TiO2 [P42/mnm], rutile-type structure, in tension along [100], other stresses relaxed by r2SCAN (remark: past the first instability in r2SCAN) → true tensile stress (at 32.5% tensile strain) 32.8 GPa, true tensile stress (at 35% tensile strain) 31.9 GPa
(0001) face of bare titanium, ordered monolayer of the carboxylic acid C5H10O2 (R-COOH → RCOO* + ½ H2, R = butyl), surface density 3.85 molecules per nm², 2 in each cell by rev-vdW-DF2 (remark: this kind of calculation missed its lab check; r2SCAN+rVV10's magnetism here may be an artefact; a carboxylate has bent over, and binds through its carbon too; without spin, though the layer may be magnetic) → monolayer thickness (from the uncoated surface's top atom to the molecules', not counting H) 5.6 Å
wurtzite AlN [P6$_3$mc], Be–Si defect pair ($\mathrm{Be_{Al}}$–$\mathrm{Si_{Al}}$), most favourable atomic arrangement for each defect charge by HSE06 (remark: its two charges lie on unlike sites or axes; not checked against measurements) → transition level above the valence band top at a hydrostatic volume change of -1.5% (+1/0) 0.391 eV, transition level above the valence band top at a hydrostatic volume change of +1.5% (+1/0) 0.502 eV, transition level above the valence band top at -2% biaxial strain in the (001) plane (+1/0) 0.585 eV, transition level above the valence band top at +2% biaxial strain in the (001) plane (+1/0) 0.270 eV, transition level above the valence band top at -1% strain under uniaxial stress along [100] in the most favourable orientation (+1/0) 0.470 eV, transition level above the valence band top at +1% strain under uniaxial stress along [100] in the most favourable orientation (+1/0) 0.409 eV
reaction of Al(C2H5)Cl2 with HCl to form AlCl3 and C2H6 in the gas phase by ωB97X-D3(BJ) → reaction entropy at 298 K and 1 bar -12.4 J/(mol K), zero-point contribution to the reaction enthalpy 12.3 kJ/mol
α-cristobalite SiO2(101) with 4.9 single silanols per nm², band of the antisymmetric deformation of CH3 bonded to Si (6 modes per cell) at the reacting site before the step O-SiMe3* + ZrCl4 → O-ZrCl3* + SiMe3Cl (earlier: SiMe3(NMe2) binds at O-H and loses NMe2 as HNMe2), 1.6 nm² cell by rev-vdW-DF2 (remark: not checked against measurements) → infrared intensity (per cell, field normal to the surface) 9.1 km/mol
clean (0001) surface of ruthenium, band of the C-H stretch of CH bonded to two C and N (2 modes per cell) at the reacting site after the step SiH3(NiPr2) → SiH3* + NiPr2*, 1.0 nm² supercell by rev-vdW-DF2 (remark: such values missed their lab check in r2SCAN+rVV10; the product may have lower forms) → harmonic wavenumber (intensity-weighted mean) 2605 cm-1
*CH$_3$CH(CH$_3$)OH → *CH$_3$CH(CH$_3$)O + *H on PF$_3$*-precovered Rh(111), 3.0 PF$_3$* nm⁻², 1.01 nm² surface supercell by r2SCAN+rVV10//rev-vdW-DF2 (remark: the same calculation in rev-vdW-DF2 missed its lab check on clean surfaces' barriers; the slab's lower magnetic state isn't used) → activation barrier from the adsorbed reactant 0.92 eV, energy of the transition state less that on the clean surface, both relative to the gas -0.07 eV
gas-phase ligand exchange Ir(acac)(CO)$_2$ + AlH(CH$_3$)$_2$ → IrH(CO)$_2$ + Al(acac)(CH$_3$)$_2$, acac: acetylacetonate by ωB97M-V//ωB97X-D3(BJ) → Eckart tunneling factor at the highest transition state (100 °C) 1, Eckart tunneling factor at the highest transition state (200 °C) 1, Eckart tunneling factor at the highest transition state (300 °C) 1, Eckart tunneling factor at the highest transition state (400 °C) 1
β-Ga$_2$O$_3$ [C2/m], interstitial N atom, defect conc. 1E20/cm³, zero charge, 1 unpaired e⁻, directional avg. by PBEsol (partly with r2SCAN force constants) + T-matrix and Boltzmann transport (remark: the same calculation in r2SCAN missed its lab check; leaves out scattering by the defect's spin or reorientation) → lattice thermal conductivity at 300 K (with only the defect's force-constant change, as if it had no mass) 15.1 W/(m K)
monoclinic Hf$_{0.5}$Zr$_{0.5}$O$_2$ (P21/c) with uncompensated O vacancies on 3.12% of O sites, epitaxially strained to the (001) plane of the polar phase at -2% biaxial strain, in its own lowest-energy orientation, single Hf$_{16}$Zr$_{16}$O$_{62}$ SQS by HSE06 on r2SCAN+rVV10 geometries (remark: not checked against measurements) → highest filled level relative to the polar Pca21 film's (aligned at the anions) 0.50 eV, lowest empty level relative to the polar Pca21 film's (aligned at the anions) -0.12 eV
θ-Al2O3 [C2/m], Hf on Al's site next to Si on Al's site, in its lowest form at each charge by HSE06 (remark: the supercell may bias an open shell's anisotropy; not checked against measurements) → change in formation energy at a hydrostatic volume change of -1.5% (charge -1, Fermi level at the valence band top) 265 meV, change in formation energy at a hydrostatic volume change of +1.5% (charge -1, Fermi level at the valence band top) -262 meV, change in formation energy at -2% biaxial strain in the (001) plane (charge -1, Fermi level at the valence band top) 288 meV, change in formation energy at +2% biaxial strain in the (001) plane (charge -1, Fermi level at the valence band top) -240 meV, change in formation energy at -1% strain under uniaxial stress along [100] (charge -1, Fermi level at the valence band top) -19 meV, change in formation energy at +1% strain under uniaxial stress along [100] (charge -1, Fermi level at the valence band top) 25 meV
gaseous WOCl4(SMe2), name: tetrachloro(dimethyl sulfide)oxotungsten by binary-encounter-Bethe (BEB) theory on G0W0 levels//ωB97X-D3(BJ) (remark: not checked against measurements) → total electron-impact ionization cross section at 70 eV 29.9 Å², total electron-impact ionization cross section at 100 eV 28.8 Å², total electron-impact ionization cross section at 200 eV 22.5 Å², total electron-impact ionization cross section at 500 eV 13.0 Å², total electron-impact ionization cross section at 1000 eV 7.83 Å²
Sb2Te3, recoiling Te atom, tetradymite structure, bonded to 3 Sb, 140-atom cell at 0 K, at r2SCAN+rVV10's lattice, kicked along [0.68 -1 0.32 0.05], 28° from pointing at a bonded neighbour, on a line that passes 1.2 Å from the Te atom 4.1 Å ahead, one trajectory after a recoil of 18.8 eV by RPBE on r2SCAN geometries (remark: not checked against measurements) → energy stored in the relaxed damage 3.26 eV
MgZn$_7$Se$_8$ [F-43m], Br on the Se site, ordered-alloy host, Wyckoff position 16e, coordinated by 3 Zn and 1 Mg (mean bond length 2.47 Å) by r2SCAN → Bader charge of the Br atom (defect charge +1) -0.69 e
2H-WSe$_2$, Cl–Ta defect pair ($\mathrm{Cl_{Se}}$–$\mathrm{Ta_{W}}$), 2H, expt. lattice constants, q = 0, Cs defect symmetry by r2SCAN → mean distance from Cl to 2 W neighbours (for the defect's Cl) 2.469 Å, net spin moment 0 μB
indium zinc oxide (amorphous, 1 In per 3 Zn), O atom (bonded to 1 In and 3 Zn; 2.44 Å from the defect) at interstitial H (charge -1; as a hydroxyl; nearest metals Zn at 2.4 Å, Zn at 2.4 Å, Zn at 2.7 Å, Zn at 2.8 Å and Zn at 2.9 Å) by r2SCAN (remark: such values missed their lab check; a learned potential made the glass; it may ionize in a larger cell; metals trap two of the electrons, and in HSE06 such forms are almost never as stable as charge +1; includes a lasting rearrangement of the glass) → quadrupole coupling C_Q of ¹⁷O -3.12 MHz, field-gradient asymmetry η 0.27
Zr(CH$_3$C(CH$_2$)CH$_3$)Br$_3$(ads) → ZrBr$_3$(ads) + CH$_3$C(CH$_2$)CH$_3$(ads) on D0₂₃ ZrAl$_3$(110) (Al-terminated) by optB88-vdW//rev-vdW-DF2 (remark: the same calculation in rev-vdW-DF2 missed its lab check; close to its periodic image, so may depend on the cell's size) → activation barrier from the adsorbed reactant 1.09 eV
a free-standing (101) film of 6 cation layers cut from tetragonal (P42/nmc) ZrO2, indexed on a 3.6 × 3.6 × 5.2 Å cell, with 2 H2O taken up on each face, doped with 2 N for O and 1 O vacancy per 45 Å² cell, dopants in the middle layers by r2SCAN on r2SCAN+rVV10 geometries (remark: not checked against measurements; sensitive to the arrangement of H) → magnitude of the change on doping in the vacuum-level step 0.17 eV
gas-phase EI fragmentation pathway Co(CO)(NO)(N$_2$) + e⁻ → [Co(CO)(N$_2$)]⁺ + NO + 2e⁻ by CCSD(T)//ωB97X-D3(BJ) (remark: not checked against measurements; a large triples correction) → thermochemical threshold energy at 0 K 8.61 eV
zinc-blende GaAs [F-43m], Cl on As's site, net spin 0 μB at charge +2 and 1 μB at charge +1 by r2SCAN + one-dimensional multiphonon theory with HSE06 coupling (remark: one charge is never the lowest (negative U); one charge would lose its carrier to a band; from an extrapolated curve; such values missed their lab check badly, and real capture can be far faster) → direct multiphonon capture cross-section at 300 K (hole capture at charge +1) 6e-18 cm²
wurtzite ZnO [P6$_3$mc], In–N defect pair ($\mathrm{In_{Zn}}$–$\mathrm{N_{O}}$), charge +1, spin 1/2, about C1 symmetry, nucleus: O with 4 Zn at 1.97 to 1.99 Å, 3.12 Å from the atom with the most spin by HSE06 → isotropic ¹⁷O hyperfine coupling a -10.8 MHz, axial ¹⁷O hyperfine coupling b (A∥ = a + 2b) -7.52 MHz, quadrupole coupling eQVzz/h of ¹⁷O -0.53 MHz, field-gradient asymmetry η 0.82, net spin on the atom (in its Voronoi cell) 0.042 electrons, net s spin on the atom (in its PAW sphere) 0.002 electrons
amorphous 3:2:1 indium-gallium-zinc oxide, In atom (with a share of the trapped electrons; neighbours O at 2.19, 2.20, 2.25, 2.33 and 2.50 Å; nearest metal In at 2.95 Å; 2.49 Å from the defect) at an O vacancy holding one H (charge -1; as H on metal; the missing O was bonded to 1 In, 1 Ga and 1 Zn; nearest metals In at 1.9 Å, Ga at 2.0 Å, Zn at 2.4 Å, In at 2.5 Å and Ga at 3.0 Å) by HSE06 on r2SCAN geometries (remark: such values missed their lab check, which had only other elements; a learned potential made the glass; it may ionize in a larger cell; metals trap two of the electrons, and in HSE06 such forms are almost never as stable as charge +1; includes a lasting rearrangement of the glass) → quadrupole coupling C_Q of ¹¹⁵In 175 MHz, field-gradient asymmetry η 0.73
indium zinc oxide (amorphous, 1 In per 2 Zn), O atom (neighbours Zn at 1.92 Å (which has 4 O), Zn at 1.93 Å (4 O), In at 2.08 Å (6 O)), pristine, quenched model 4, 1 eV broadening, energies calibrated against the measured ZnO peak by r2SCAN with half a core hole (remark: such values missed their lab check; a learned potential made the glass) → onset of the O K-edge absorption (where the cross-section reaches 0.25 Mb) 531.30 eV, centroid of the O K-edge absorption (over 528 to 548 eV) 538.54 eV, peak energy of the O K-edge absorption (1st of 3 peaks) 534.5 eV, peak energy of the O K-edge absorption (2nd of 3 peaks) 538.1 eV, peak energy of the O K-edge absorption (3rd of 3 peaks) 541.2 eV
tetragonal PbTiO$_3$, Re on the Ti site, atoms exchanged with reservoirs of the pure elements by rev-vdW-DF2 with HSE06 band edges (remark: not checked against measurements) → formation energy with Fermi level in mid gap 5.66 eV, most stable charge with Fermi level in mid gap 2 e
Si$_{0.5}$Ge$_{0.5}$(100)-2×1 with one H saturating the dangling bond of each dimer atom, etch step (*Ge)(*Si)(*SiH)GeH + HF(g) → (*Ge)(*Si)GeHF + *SiH2 (HF breaking the Ge-Si dimer bond), Ge site, starting neighbours H 1.54 Å, Si 2.40 Å, Si 2.46 Å, Ge 2.44 Å, the 2.46 Å bond breaks, 1.22 nm² surface cell by r2SCAN+rVV10 (remark: one random arrangement of the alloy) → Ge-F distance at the transition state (a bond that the reaction forms) 2.25 Å, Si-H distance at the transition state (a bond that the reaction forms) 2.02 Å, F-H distance at the transition state (a bond that the reaction breaks) 1.02 Å, Ge-Si distance at the transition state (a bond that the reaction breaks) 3.32 Å, lower bound on the transition state's imaginary frequency 255 cm-1
indium gallium oxide (amorphous, 1 In per 1 Ga), O atom (bonded to 1 In and 2 Ga at 1.81 to 2.21 Å), defect-free, melt-quenched sample 8 by HSE06 on r2SCAN geometries (remark: such values missed their lab check; a learned potential made the glass) → quadrupole coupling C_Q of ¹⁷O 6.02 MHz
O-site F dopant in amorphous InGaZnO (In/Ga/Zn = 4/2/3), averaged over sites by HSE06 (remark: a learned potential made the glass; not checked against measurements; some of the neutral vacancies are shallow in r2SCAN, and may ionise in a larger cell) → Fermi level, counted upwards from the conduction band minimum, at which the ion takes two electrons and parts into a neutral O vacancy and a distant ion (charge +1) 0.66 eV
reaction Sc(Me-amd)Cp2* → Sc(cyclo[CCHCHCHCH])(Me-amd)(Cp)* + H* on Al/Sc-terminated Al3Sc(111) precovered with 2.0 (Cp) per nm², 2.03 nm² cell, Me-amd: N,N'-dimethylacetamidinate by harmonic transition-state theory on r2SCAN+rVV10//rev-vdW-DF2 (remark: the same calculation in rev-vdW-DF2 missed its lab check on clean surfaces' barriers; any barrier to entering the layer is left out; may be too fast, as any rise to the separated fragments isn't counted) → log10 of the reaction probability per collision from the gas (300 °C, if the layer doesn't block it) -8.5
gallium zinc oxide (amorphous, 5 Ga per 1 Zn), O atom (bonded to 2 Ga and 1 Zn; 3.49 Å from the defect) at interstitial H (charge -1; as a hydroxyl; nearest metals Ga at 2.3 Å, Ga at 2.6 Å, Ga at 2.7 Å, Zn at 3.0 Å and Ga at 3.2 Å) by r2SCAN (remark: not checked against measurements; a learned potential made the glass; metals trap two of the electrons; includes a lasting rearrangement of the glass; without the cell's charged background, about 0.2 eV higher per unit of positive charge; with the core hole its sign may differ) → initial-state O 1s binding-energy shift (relative to its element's mean in the defect-free film) 0.51 eV, initial-state O 1s binding-energy shift (relative to the same atom without the defect) 0.03 eV
gallium zinc oxide (amorphous, 1 Ga per 5 Zn), Ga atom (with a share of the trapped electrons; neighbours O at 1.91, 1.94 and 1.95 Å; nearest metal Zn at 2.42 Å; 1.6 Å from the defect) at an O vacancy with one H 2.8 Å away (charge -1; as H on metal; the missing O was bonded to 1 Ga and 2 Zn; the metals nearest to the vacant site are Zn at 1.5 Å, Ga at 1.6 Å, Zn at 1.9 Å, Zn at 3.2 Å and Zn at 3.5 Å) by LAK on r2SCAN geometries (remark: such values missed their lab check; a learned potential made the glass; metals trap two of the electrons, and in HSE06 such forms are almost never as stable as charge +1) → quadrupole coupling C_Q of ⁷¹Ga 24.8 MHz, field-gradient asymmetry η 0.82
SnF$_4$ surface with (001) orientation, top Sn atom (originally bonded to 6 F) carrying 1 PEt3, surface unit cell of 1.65 nm² by r2SCAN+rVV10 (remark: a state may be metastable) → Bader charge of the Sn atom 2.44 e, total Bader charge of the ligands 0.73 e, outward displacement of the Sn atom 0.24 Å, length of the Sn atom's shortest bond to the surface 2.12 Å, number of the Sn atom's remaining bonds to the surface 5
aq. reaction producing Ge(OH)(GeH$_3$)$_2$(ONH$_2$) + GeH$_4$ from NH$_2$OH + Ge(OH)(GeH$_3$)$_3$, 1 M in pure H2O, no dissociation, no explicit solvent waters by LC-ωPBE-D3(BJ)/SMD//B3LYP-D4 (remark: checked against only a few measurements) → Gibbs energy of reaction at 25 °C 0.4 kJ/mol